Calculated properties

1. amorphous ZrO2 covered by largely disordered Ir3Sr, with 4.5 O/nm² at the interface: DFT (r2SCAN) (remark: a learned potential made the glass; this method failed its lab check) eWF 4.180 eV
2. crystalline Mo3Pt on amorphous ZrO2 with 7 O/nm² between them: DFT (r2SCAN) (remark: a learned potential made the glass; this method failed its lab check) eWF 4.583 eV
3. Sb3Sc on amorphous HfO2: DFT (r2SCAN) (remark: a learned potential made the glass; this method failed a lab check: effective work function on HfO₂) eWF 3.724 eV
4. amorphous ZrO2 covered by Zn: DFT (r2SCAN) (remark: a learned potential made the glass; this method failed a lab check: effective work function on HfO₂) eWF 4.014 eV
5. amorphous ZrO2 covered by HfW: DFT (r2SCAN) (remark: a learned potential made the glass; this method failed a lab check: effective work function on HfO₂) eWF 3.693 eV
6. amorphous ZrO2 covered by crystalline Ta3NbN4, with 7 O/nm² at the interface: DFT (r2SCAN) (remark: a learned potential made the glass; this method failed its lab check) eWF 4.912 eV
7. amorphous Al2O3 covered by crystalline TaTi, with 2 O/nm² at the interface: DFT (r2SCAN) (remark: a learned potential made the glass; this method failed its lab check) eWF 3.821 eV
8. amorphous HfO2 covered by largely disordered CuTi, with 2 O/nm² at the interface: DFT (r2SCAN) (remark: a learned potential made the glass; this method failed its lab check) eWF 3.846 eV
9. amorphous HfO2 covered by largely disordered ScTa: DFT (r2SCAN) (remark: a learned potential made the glass; this method failed its lab check) eWF 3.533 eV
10. amorphous HfSiO4 covered by crystalline Tc3Nb: DFT (r2SCAN) (remark: a learned potential made the glass; this method failed its lab check) eWF 4.483 eV
11. amorphous ZrO2 covered by crystalline VAlN2: DFT (r2SCAN) (remark: a learned potential made the glass; this method failed its lab check) eWF 3.625 eV
12. crystalline NbTaC2 on amorphous ZrO2 with 2 O/nm² between them: DFT (r2SCAN) (remark: a learned potential made the glass; this method failed its lab check) eWF 4.569 eV